orthorhombic NiSb2 (nickel diantimonide) (space group #58), +1.6% equibiaxial strain in (010) by r²SCAN -> longest distance from Sb to its first shell of neighbours 2.905 Å, strain normal to the (010) plane -0.763 %
monoclinic LaTi2SbO6 (space group #8), 8 GPa by GGA-PBEsol -> longest distance from Sb to its first shell of neighbours 2.237 Å, change in volume -5.522 %
orthorhombic ordered In0.5Ga0.5As0.5Sb0.5 (space group #25), +1.2% uniaxial strain parallel to [100] by GGA-PBE -> longest distance from Sb to its first shell of neighbours 2.826 Å, mean transverse strain -0.285 %
orthorhombic SbSeI (antimony selenide iodide) (space group #62) by PBE+D3(BJ) -> longest distance from Sb to its first shell of neighbours 3.152 Å
InSb (space group Pmmn), -1.5% uniaxial strain along [100] by GGA-PBE -> longest distance from Sb to its first shell of neighbours 3.311 Å
Ga3PAsSb (space group Imm2), +2.4% uniaxial strain along [001] by GGA-PBEsol -> longest distance from Sb to its first shell of neighbours 2.600 Å, mean transverse strain -0.708 %
In4N2PSb (space group Cm), +2% biaxial strain in the (001) plane by r²SCAN -> longest distance from Sb to its first shell of neighbours 2.849 Å, strain normal to the (001) plane -2.433 %
AgCu5Sb2 (space group Amm2), -1% biaxial strain in the (001) plane by GGA-PBE -> longest distance from Sb to its first shell of neighbours 3.320 Å, strain normal to the (001) plane 1.696 %
monoclinic Bi2SbGaTe6 (space group #8), +1.5% equibiaxial strain in (100) by rev-vdW-DF2 -> longest distance from Sb to its first shell of neighbours 3.268 Å, strain normal to the (100) plane -1.846 %
orthorhombic Sb2Se3 (antimony(III) selenide) (space group #62), -1% equibiaxial strain in (100) by PBE+D3(BJ) -> longest distance from Sb to its first shell of neighbours 3.076 Å, strain normal to the (100) plane 0.997 %
monoclinic ordered AlAs0.5Sb0.5 (space group #8), -0.8% equibiaxial strain in (100) by GGA-PBEsol -> longest distance from Sb to its first shell of neighbours 2.679 Å, strain normal to the (100) plane 0.450 %
orthorhombic Ga3As2Sb (space group #44) by GGA-PBEsol -> longest distance from Sb to its first shell of neighbours 2.638 Å
monoclinic BiSb (bismuth antimonide) (space group #13), +0.5% equibiaxial strain in (001) by GGA-PBEsol -> longest distance from Sb to its first shell of neighbours 3.502 Å, strain normal to the (001) plane -0.046 %
monoclinic BiSb3SeTe5 (space group #8), -1.2% equibiaxial strain in (100) by PBE+D3(BJ) -> longest distance from Sb to its first shell of neighbours 3.198 Å, strain normal to the (100) plane 1.334 %
orthorhombic K2CuSb (space group #63), +2% equibiaxial strain in (001) by r²SCAN -> longest distance from Sb to its first shell of neighbours 2.507 Å, strain normal to the (001) plane -1.759 %
monoclinic Ge2Sb2S2Te3 (space group #8), 4 GPa by r²SCAN -> longest distance from Sb to its first shell of neighbours 3.146 Å, change in volume -12.63 %
InGa2Sb3 (space group Imm2) by GGA-PBEsol -> longest distance from Sb to its first shell of neighbours 2.819 Å
monoclinic CoNiSb6 (space group #12), +2% equibiaxial strain in (001) by GGA-PBE -> longest distance from Sb to its first shell of neighbours 2.609 Å, strain normal to the (001) plane -1.452 %
orthorhombic ordered Ga0.75Al0.25Sb (space group #25) by GGA-PBEsol -> longest distance from Sb to its first shell of neighbours 2.668 Å
FeSb2 (space group Pnnm), -0.75% biaxial strain in the (010) plane by GGA-PBEsol -> longest distance from Sb to its first shell of neighbours 2.539 Å, strain normal to the (010) plane 0.296 %
monoclinic In4Al2P5Sb (space group #6), -3% uniaxial strain parallel to [001] by GGA-PBEsol -> longest distance from Sb to its first shell of neighbours 2.739 Å, mean transverse strain 0.727 %
InGaPSb (space group Pmm2), -1.2% biaxial strain in the (100) plane by GGA-PBEsol -> longest distance from Sb to its first shell of neighbours 2.749 Å, strain normal to the (100) plane 0.817 %
monoclinic GeBiSbTe4 (space group #12), -0.8% equibiaxial strain in (001) by GGA-PBEsol -> longest distance from Sb to its first shell of neighbours 3.232 Å, strain normal to the (001) plane 0.882 %
orthorhombic ordered In0.5Al0.5P0.5Sb0.5 (space group #25), -2% equibiaxial strain in (001) by GGA-PBE -> longest distance from Sb to its first shell of neighbours 2.777 Å, strain normal to the (001) plane 1.979 %